{"formula": "low-density amorphous structure of InGaZnO4 at 4.75 grams per cubic centimetre", "case": "Zn atom (bonded to 3 O at 1.89 to 1.96 Å), defect-free, melt-quenched sample 2", "xc": "r2SCAN", "remark": "such values missed their lab check; a learned potential made the glass", "QCC C_Q for Zn-67 [MHz]": 50.0, "EFG asymmetry parameter η": 0.46}